Formula & Symmetry & Functional & Resistivity at 300 K [μΩ cm] \\
\hline
trigonal Pt$_2$Al$_3$ & P-3m1 & DFT-PBEsol & 6.1 \\
Na2PtH2 & I4/mmm & DFT-r2SCAN & 35.1 \\